Computed values

amorphous HfO$_{2}$ with 6.7 OH/nm², reaction [C8H17O3P]H* + Hf(NMe2)4 → [C8H17O3P]Hf(NMe2)3* + HNMe2 (Hf(NMe2)4 = tetrakis(dimethylamido)hafnium) at a full inhibitor layer of octylphosphonic acid (bound by OctPO3H2 + OH* → PC8H17O3* + H* + H2O; 5.0 per nm²), 1.19 nm² cell, gas at 10 Pa by transition-state theory on r2SCAN+rVV10 (remark: not checked against measurements; from a constrained structure, not a true saddle; one patch of a glass that a learned potential made; the final products' energy is unknown; the reference layer relaxed to a lower form; with estimated vibrations) → log10 of the net rate per site in s⁻¹ at 150 °C, for this reaction in the absence of competing ones -86.4, log10 of the net rate per site in s⁻¹ at 250 °C, for this reaction in the absence of competing ones -71.4, log10 of the net rate per site in s⁻¹ at 350 °C, for this reaction in the absence of competing ones -61.1